Computed values

Q: What does r2SCAN on HSE06 geometries give for substitutional platinum on the aluminum site in Al1 N1 (charge 0, spin 3/2, about C3v symmetry, nucleus: Al with 4 N at 1.88 to 1.89 Å, 3.14 Å from the atom with the most spin, mean of 3 alike) (remark: the isotropic part lacks core polarization)?
A: The isotropic ²⁷Al hyperfine coupling a is -0.05 MHz and the axial ²⁷Al hyperfine coupling b (A∥ = a + 2b) is 0.47 MHz.

Task: estimate the DD-PBE0 on HSE06 geometries result for Mg on Al's site next to N on O's site in α-Al2O3 [R-3c] (charge +1, spin 1/2, about C1 symmetry, nucleus: Al with 5 O at 1.86 to 1.96 Å and 1 N at 2.06 Å, 2.06 Å from the atom with the most spin) (remark: the isotropic part lacks core polarization).
Answer: isotropic ²⁷Al hyperfine coupling a -17.3 MHz and axial ²⁷Al hyperfine coupling b (A∥ = a + 2b) 1.34 MHz